1. the reaction SiH2I2* → SiH2I* + I* on Si-terminated CoSi2(111) precovered with 0.7 iPr-dad per nm², 1.49 nm² cell, iPr-dad: 1,4-diisopropyl-1,4-diazabutadiene: harmonic transition-state theory on optB88-vdW//rev-vdW-DF2 (remark: the same calculation in rev-vdW-DF2 missed its lab check on clean surfaces' barriers; DFT didn't follow the whole path) log10(kf/s⁻¹) at 200 °C 6.3, log10(kf/s⁻¹) at 300 °C 7.3, log10(kf/s⁻¹) at 400 °C 8.1, log10 of the backward rate constant in site⁻¹ s⁻¹ at 300 °C and unit coverages -3.9, log10 of the reactive uptake coefficient at 300 °C, excluding site blocking by the layer -2.7
2. HfZrO4 in Pc, Y on Zr's site next to interstitial H, net spin 1 μB at charge -1 and 0 μB at charge -2, in a metastable form at charge -1: HSE06 + one-dimensional multiphonon theory (remark: one charge is never the lowest (negative U); from an extrapolated curve; such values missed their lab check badly, and real capture can be far faster) direct non-radiative multiphonon capture cross-section for electrons at 300 K, defect initially in charge state -1 3e-18 cm², direct non-radiative multiphonon capture cross-section for electrons at 150 K, defect initially in charge state -1 5.1e-19 cm², direct non-radiative multiphonon capture cross-section for electrons at 450 K, defect initially in charge state -1 6.6e-18 cm², direct multiphonon electron capture coefficient at 300 K for the defect in charge state -1 2.6e-11 cm³/s, apparent activation energy for thermally activated electron capture, from σn(T) near 300 K, capture at charge -1 0.06 eV
3. substitutionally Te-doped InAlP2 (P-4m2, 3.12% of P sites, 6.8×10²⁰ cm⁻³), ordered alloy, neutral dopants in a periodic supercell, undoped r2SCAN lattice parameters, without SOC: r2SCAN (remark: not checked against measurements) energy shift on doping of the lowest component of the split conduction band minimum -0.172 eV, fraction of conduction-band-edge spectral weight in the lowest of the split levels 44 %, shift of the second-lowest split CBM level upon doping 0.026 eV, spectral weight of the second-lowest level of the split conduction band edge 50 %
4. gaseous SiH2(thf), name: dihydrido(tetrahydrofuran)silicon: binary-encounter-Bethe (BEB) theory on G0W0 levels//ωB97X-D3(BJ) (remark: not checked against measurements) total cross section for ionization by electron impact at 50 eV 16.7 Å², total cross section for ionization by electron impact at 70 eV 17.3 Å², total cross section for ionization by electron impact at 100 eV 16.6 Å², total cross section for ionization by electron impact at 200 eV 12.9 Å², total cross section for ionization by electron impact at 500 eV 7.44 Å², total cross section for ionization by electron impact at 1000 eV 4.49 Å²
5. 4H-carborundum in P63mc, Si-site Ti complexed with C-site Cl, 4H polytype, charge +2, spin 1/2, on the quasi-cubic site of C and the quasi-cubic site of Si, about Cs symmetry, nucleus: Ti with 4 C at 1.96 to 2.34 Å, 1 Cl at 2.42 Å and 1 Si at 2.62 Å, part of the defect and with the most spin: DD-PBE0 on HSE06 geometries (remark: transition-metal guests' couplings missed their lab check; the orbital term is left out, and may be large) A_dip(⁴⁷Ti) (A∥ = A_iso + 2A_dip) 11.2 MHz
6. AlH(CH3) adsorbed on Al-terminated Al3Ta(110) precovered with 3.6 N(CH3)2 per nm², 1.4 nm² cell: rev-vdW-DF2 (remark: this method missed its lab check on clean surfaces; an adsorbed state may be short-lived) E_form (ref. Al(s), CH4(g)) -0.27 eV, adsorption energy penalty vs. the clean surface (positive = weaker binding) -0.31 eV
7. missing O atom near the interface of a Si4O5N2 film on Si(001), 0.8 Å into the amorphous Si4O5N2 from interface 1, total charge 0, reaction: among the atoms of Si-Si + HF, a step that breaks F-H and forms Si-F and Si-H: r2SCAN (remark: one path at one site in one model; a more direct path may be much lower; an end point may not be fully relaxed; may include a change elsewhere in the stack; the climb out of an intermediate well exceeds this barrier; more than one step, with one saddle converged; not checked against measurements) forward barrier height 0.14 eV
8. gaseous SnCl3(O2CH), name: trichloro(formato)tin: binary-encounter-Bethe (BEB) theory on G0W0 levels//ωB97X-D3(BJ) (remark: this method missed its lab check) peak total electron-impact ionisation cross-section 17.7 Å²
9. tantalum disilicide in P6222, V_Si–O complex, O coordinated by 1 Si: PBEsol on rescaled r2SCAN geometries (remark: not checked against measurements) vacancy trapping energy of interstitial oxygen neglecting zero-point energy (positive when trapping is favorable) 1.73 eV, vacancy trap binding energy for the oxygen interstitial (attraction positive, r2SCAN ZPVE included) 1.73 eV
10. zinc-blende ZnSe, Zn-site K: HSE06 (remark: a charge may not be stable; the host's gap may be too narrow; not checked against measurements) (1+/0) CTL above the VBM 0.45 eV, (1+/0) CTL below the CBM 1.97 eV, (0/1−) CTL above the VBM 0.60 eV, (0/1−) CTL below the CBM 1.82 eV
11. bare Ta(110) surface, ordered monolayer of the carboxylic acid C9H18O2 (R-COOH → RCOO* + ½ H2, R = octyl), molecules packed at 3.72 per nm², 2 to a cell: rev-vdW-DF2 (remark: a carboxylate has bent over, and binds through its carbon too) number of gauche torsions along the tails, Ng 0 per cell
12. IrF6* → IrF5* + F* on Al/Ir-terminated IrAl(110) with 2.9 preadsorbed CH3CH(CH2)CH3 per nm², periodic surface cell of 1.02 square nanometres: optB88-vdW//rev-vdW-DF2 (remark: the same calculation in rev-vdW-DF2 missed its lab check on clean surfaces' barriers; any barrier to entering the layer is left out) saddle-point energy with respect to the gaseous reactant -5.57 eV
13. N-on-O substitutional defect near the amorphous HfO2/amorphous In3GaZn2O8 heterointerface, 0.5 Å into the amorphous HfO2 from interface 1, at a site bonded to 2 Hf + 1 In + 1 Zn, Fermi level at the VBM of amorphous In3GaZn2O8, against N2 molecules and O2 molecules: HSE06 (remark: one site in one model; not converged with the cell's size; not checked against measurements) defect formation energy in charge state +2 2.08 eV
14. hydrogen-terminated Ge(111) surface, neutral S atom on Ge's site, 1.25 nm² simulation cell: r2SCAN+rVV10 (remark: this method missed its lab check; includes a rearrangement of the surface) energy of segregation from the 8th to the 2nd atomic layer (negative when favoured) -0.57 eV, segregation energy to the third atomic layer, referenced to the eighth layer (negative if favorable) -0.03 eV, segregation energy to the fourth atomic layer, referenced to the eighth layer (negative if favorable) 0.00 eV
15. clean Rh(111) surface, Si atom (in C3H9Si; bonded to 3 C, and to Rh of the surface) of the adsorbed product of the step SiMe3(NMe2) → SiMe3* + NMe2*, adsorbed at a surface density of 1.01 × 10¹⁴ per cm²: r2SCAN ΔSCF on r2SCAN+rVV10 geometries (remark: its lab check passed, but had no case like this; the product may have lower forms) BE(Si 2p3/2) relative to the Fermi edge with single-line experimental calibration 99.05 eV
16. reaction Ti(N(CH3)2)3(Cp)* → Ti(N(CH3)2)2(Cp)* + N(CH3)2* on Si-terminated C54-TiSi2(111) precovered with 3.3 N(CH3)2 per nm², periodic surface cell of 1.82 square nanometres: harmonic transition-state theory on optB88-vdW//rev-vdW-DF2 (remark: the same calculation in rev-vdW-DF2 missed its lab check on clean surfaces' barriers; may be too fast, as any rise to the separated fragments isn't counted) log10(kf/s⁻¹) at 200 °C -8.1, log10(kf/s⁻¹) at 300 °C -4.8, log10(kf/s⁻¹) at 400 °C -2.5, log10 of the reactive uptake coefficient at 300 °C, excluding site blocking by the layer -15.3
17. thermal ALD of Mo5Si3 on Si-terminated Mo5Si3(110) using MoCl4 and then SiH4, doses: 10 Pa for 2 s then 100 Pa for 10 s, with 5 s purges: a mean-field microkinetic model on rev-vdW-DF2 (worse than guessing on published processes) (remark: this model missed its lab check; some by-products' volatility is assumed; no growth of Mo5Si3; that may be false, as this functional puts deposition too far uphill) net number of Mo atoms deposited per unit area per cycle at 100 °C 0.00 atoms/nm², net number of Si atoms deposited per unit area per cycle at 100 °C 0.00 atoms/nm², net number of Mo atoms deposited per unit area per cycle at 200 °C 0.00 atoms/nm², net number of Si atoms deposited per unit area per cycle at 200 °C 0.00 atoms/nm², net number of Mo atoms deposited per unit area per cycle at 300 °C 0.0072 atoms/nm², net number of Si atoms deposited per unit area per cycle at 300 °C 0.014 atoms/nm²
18. supported Mn_4 cluster on bare β-phase Si3N4(0001), most stable configuration found, no reaction with the surface: rev-vdW-DF2 (remark: the same calculation in r2SCAN+rVV10 missed its lab check; its magnetic state differs between methods; the surface is metastable, as it has a lower form; the flat form isn't level) per-atom dissociation energy of the supported cluster into isolated adatoms -0.39 eV, Eb = (E_slab + n E_atom − E_cluster/slab)/n 3.87 eV, energy to split into supported clusters of 2 and 2 atoms 0.64 eV
19. α-aluminum(III) oxide, Al-site Mg complexed with Al-site C, charge +2, spin 1, about C1 symmetry, nucleus: Mg with 6 O at 1.94 to 2.25 Å, part of the defect, 1.97 Å from the atom with the most spin: DD-PBE0 on HSE06 geometries (remark: the sign means little, as η is near 1) e²qQ/h for ²⁵Mg 6.09 MHz
20. reaction MoH2Cp2* → MoH2(Cp)* + (Cp)* on Mo(110) precovered with 1.1 (Cp) per nm², periodic surface cell of 1.75 square nanometres: RPBE//rev-vdW-DF2 (remark: an adsorbate's ring lies on the surface, and has nearly left its metal; it may split as it lands) activation energy (Ea) relative to the adsorbed reactant state 0.10 eV
21. antipolar Pbca-ZrO2 with 12.5% of the host cations replaced by titanium, epitaxially strained to the (111) plane of the polar phase at -2% biaxial strain, in its own lowest-energy orientation, single Zr28Ti4O64 SQS: r2SCAN (remark: not checked against measurements) relative energy (polar Pca2_1 film = 0) -11.5 meV per formula unit
22. CH3Cl surface species on a NiAl(100) slab with aluminum termination: detailed balance with unit sticking on r2SCAN+rVV10//rev-vdW-DF2 (remark: the same calculation in rev-vdW-DF2 missed its lab check on binding energies) log10 k_des (s⁻¹) at 200 °C 9.7, log10 k_des (s⁻¹) at 300 °C 10.5, log10 k_des (s⁻¹) at 400 °C 11.1
23. the aqueous cleavage of the Ge-O bond of Ge(OGeH3)2(OH)-OGeH3 (a cluster model of GeO2) by HF2⁻, 3 further explicit waters, etchant at 1 mol/L, associative path: ωB97M-V/C-PCM//B3LYP-D4 (remark: this method missed its lab check; no saddle was found, so a constrained structure stands in for it) Gibbs free energy change from the isolated reactants to transition state 3 (germanium–oxygen bond scission) at 25 °C 33.9 kJ/mol
24. antiparallel bilayer of MgCl2 on GaS with its upper layer shifted 7/12 of the cell's long diagonal from AbbA AcB stacking, bottom-up site labels, anion sites upper case, layers lattice-matched by strain, AbbA BaC located at 1/3: r2SCAN+rVV10 (remark: not checked against measurements) energy difference from the AbbA BaC stacking order 7.35 meV per unit cell, perpendicular distance between facing atomic planes of neighbouring layers 3.231 Å, ΔV (top vacuum − bottom vacuum) 93.8 mV
25. the reaction Ir(CH2CHCHCH)* → Ir* + CH2CHCHCH* on Ir(100): harmonic transition-state theory on r2SCAN+rVV10//rev-vdW-DF2 (remark: the same calculation in rev-vdW-DF2 missed its lab check on barriers) log10(kf/s⁻¹) at 200 °C 5.1, log10(kf/s⁻¹) at 300 °C 6.5, log10(kf/s⁻¹) at 400 °C 7.5, log10 of the backward rate constant in site⁻¹ s⁻¹ at 300 °C and unit coverages 5.1
26. amorphous Ta2O5 bearing 4.7 OH groups per square nanometer, Ti atom (in Cl3Ti; bonded to 3 Cl, and to 3 O of the surface) of the adsorbed product of the step O-H* + TiCl4 → O-TiCl3* + HCl, adsorbed at a surface density of 0.79 × 10¹⁴ per cm²: HSE06 ΔSCF on r2SCAN+rVV10 geometries (remark: not checked against measurements; one small patch, and a learned potential made the glass; the surface is metastable, as it has a lower form; the product may have lower forms; less sure, as electrons probably drifted into a level that the hole pulls down; less sure for a transition metal in a compound) Ti 2p3/2 CLS relative to Ti coordinated to 4 Cl in an isolated TiCl4 molecule -1.88 eV
27. GaN(0001) (0.75 ML NH2 and 0.25 ML NH3 filling the Ga top sites) + 5.7 HCl adsorbed per nm², in-plane supercell area: 1.05 nm2: r2SCAN+rVV10 (remark: a rebuilt layer, which a real surface needn't reach; the polar slab has an unscreened field) broken backbonds per supercell 9
28. 6-coordinate surface site on α-AlF3(01-12), reaction Al(hfac)* + 2 F* → Al vacancy + AlF2(hfac)(g) at a top Al atom (originally bonded to 6 F), in-plane supercell area: 1.92 nm2: ωB97M-V//r2SCAN+rVV10 (remark: not checked against measurements) desorption energy of the etching product 5.79 eV
29. a-SiO2 with 2.1 OSiMe3/nm² and 2.1 OH/nm², C atom (in C5H9N2, which has no bond to the surface; bonded to 3 H and N; C-N 1.46 Å) of reacted 1,3-dimethylimidazol-2-ylidene (turned into C5H9N2 (with H from the slab, with no bond to the surface)), adsorbed at a surface density of 0.69 × 10¹⁴ per cm²: PBEsol ΔSCF on r2SCAN+rVV10 geometries (remark: its lab check passed, but had no case like this; one small patch, and a learned potential made the glass; the surface is metastable, as it has a lower form; other products may be lower) binding energy Eb of the carbon 1s level with respect to the vacuum level of the surface without adsorbates (calibrated to one measured line) 291.63 eV
30. CNH* scission to CN* + H* on Si-terminated IrSi (011) (axis convention b < a < c) precovered by 15.3 Si nm⁻², periodic surface cell of 1.57 square nanometres: harmonic transition-state theory on RPBE//rev-vdW-DF2 (remark: the surface itself rearranges; the barrier may be far too high, as the path may not begin at the reactant's lowest pose; the layer is metastable) log10 of the backward rate constant in site⁻¹ s⁻¹ at 300 °C and unit coverages -0.7
31. amorphous In-Zn oxide (In:Zn = 1:2), O atom (bonded to 3 In; 3.58 Å from the defect) at an O vacancy holding one H (charge -1; as H on metal; the missing O was bonded to 2 In and 2 Zn; nearest metals Zn at 1.9 Å, In at 2.1 Å, Zn at 2.4 Å, In at 2.5 Å and Zn at 2.9 Å): HSE06 on r2SCAN geometries (remark: such values missed their lab check; a learned potential made the glass; it may ionize in a larger cell; metals trap two of the electrons, and in HSE06 such forms are almost never as stable as charge +1; includes a lasting rearrangement of the glass) electric quadrupole coupling constant C_Q of the O-17 nucleus 5.44 MHz
32. zinc-blende ZnS in F-43m, S-site P, charge +3, atom: Zn with 3 S at 2.20 to 2.61 Å and 1 P at 2.35 Å, 2.4 Å from the defect: r2SCAN ΔSCF (remark: such values missed their lab check, which had only other elements) binding-energy shift of the Zn 2p photoemission peak from its position in the defect-free material 1.50 eV, Zn 2p BE shift due to initial-state effects, relative to the perfect lattice 1.71 eV, ΔEB(Zn 2p) due to final-state effects (vs. the pristine host) -0.21 eV